DFT results

Formula  Space group  System  Theory  Energy of substitution [eV]
GeSi₉  R3m  point defect P_Si (site 4 of 9), 1 in 36  PBE  0.2